r²SCAN run on MnCuGa in P63/mmc finished: magnetic moment = 0.00 μB/atom
r²SCAN run on MgHf2Rh4Zn in R-3m finished: mean interband ε2 from 800 to 2500 nm = 50
r²SCAN run on Rb2CrAgH6 in P-3m1 finished: quadrupole coupling size (H) = 0.038 MHz, highest NQR line (H) = 0.030 MHz
r²SCAN run on CaRhAl4Si2 in P4/mmm finished: mean Bader basin volume (Ca) = 13.8 Å³, mean Bader basin volume (Rh) = 36.8 Å³, mean Bader basin volume (Al) = 8.0 Å³, mean Bader basin volume (Si) = 29.8 Å³
r2SCAN+rVV10 run on AuInSe2 in I-42m finished: gap slope with pressure = -9.9 meV/GPa, calculated gap slope with log volume = 0.25 eV, calculated least direct gap slope with log volume = -2.35 eV, hydrostatic bulk modulus = 25.6 GPa
r²SCAN run on Nd2Ti2O7 in P21 finished: elastic constant (C46) = 1.2 GPa
r²SCAN run on SrIrZn3 in C2/m finished: permittivity at 633 nm (ε1) = -2.3, permittivity at 633 nm (ε2) = 16
r²SCAN run on GdGa6 in P4/nbm finished: largest spin moment within a sphere = 7.12 μB
r2SCAN+rVV10 run on Ta2Se in P4/nmm finished: colour CIELAB (L*) = 74, colour CIELAB (a*) = 4, colour CIELAB (b*) = 5, colour CIELAB (C*) = 7
r²SCAN run on Ba3LaTa2O9 in P-3m1 finished: width of hyperbolic range = 0.00 eV, mean interband ε2 from 800 to 2500 nm = 0.76
r2SCAN+U shifted to the HSE06 gap run on K2VO(P2O7) in P4bm finished: refractive index at long wavelengths = 1.61, electronic permittivity = 2.61, refractive index at 589 nm = 1.63, birefringence at long wavelengths = 0.095, birefringence at 589 nm = 0.099, Abbe number = 59
r2SCAN+U run on Cs2KNiF6 in I4/mmm finished: site moments (Ni) = 0.90 μB
r²SCAN run on Nb2Mn5AlB2 in P4/mbm finished: electrons per atom (filled shells, Nb 4d) = 4.2, band centre from the Fermi level (filled shells, Nb 4d) = -2.83 eV, electrons per atom (filled shells, Mn 3d) = 5.8, band centre from the Fermi level (filled shells, Mn 3d) = -2.43 eV, electrons per atom (filled shells, Al 3p) = 2.5, band centre from the Fermi level (filled shells, Al 3p) = -3.43 eV
r²SCAN run on VMnIr2 in P4/mmm finished: site moments (V) = -1.10 μB, site moments (Mn) = 3.15 μB, site moments (Ir) = -0.04 μB
r²SCAN run on Sc2MgAl in P4/mmm finished: reflectance (450 nm) = 52 %, reflectance (550 nm) = 55 %, reflectance (633 nm) = 57 %, reflectance (650 nm) = 59 %
r²SCAN run on IrInGa in Pnma finished: field gradient Vzz (In) = -5.03 ×10²¹ V/m², field gradient's asymmetry (In) = 0.44, quadrupole coupling size (In) = 93.9 MHz, highest NQR line (In) = 15.4 MHz, field gradient Vzz (Ga) = -4.90 ×10²¹ V/m², field gradient's asymmetry (Ga) = 0.40